With scalar-relativistic MP2, we obtain for an isolated pair of neutral Ni and Nb atoms (lowest electronic state found, head-on collision, by centre-of-mass energy) (remark: not checked against measurements; less sure, as one determinant describes the pair poorly) a distance of closest approach (at 100 eV) of 1.007 Å and a distance of closest approach (at 300 eV) of 0.801 Å.

With scalar-relativistic ωB97M-V, we obtain for an isolated Mg⁰–Al⁰ atom pair (lowest electronic state found, head-on collision, by centre-of-mass energy) (remark: not checked against measurements) a distance of closest approach (at 1000 eV) of 0.3558 Å and a distance of closest approach (at 3000 eV) of 0.2187 Å.

Calculations on an isolated P⁰–Se⁰ atom pair (lowest electronic state found, head-on collision, by centre-of-mass energy) with scalar-relativistic ωB97M-V (remark: not checked against measurements) yield a distance of closest approach (at 1 eV) of 1.609 Å, a distance of closest approach (at 3 eV) of 1.553 Å, a distance of closest approach (at 10 eV) of 1.429 Å, a distance of closest approach (at 30 eV) of 1.244 Å, a distance of closest approach (at 100 eV) of 0.973 Å and a distance of closest approach (at 300 eV) of 0.722 Å.

With scalar-relativistic ωB97M-V, we obtain for an isolated B⁰–Mg⁰ atom pair (lowest electronic state found, head-on collision, by centre-of-mass energy) (remark: not checked against measurements) a distance of closest approach (at 1 eV) of 1.828 Å, a distance of closest approach (at 3 eV) of 1.580 Å, a distance of closest approach (at 10 eV) of 1.266 Å, a distance of closest approach (at 30 eV) of 0.921 Å, a distance of closest approach (at 100 eV) of 0.626 Å and a distance of closest approach (at 300 eV) of 0.4297 Å.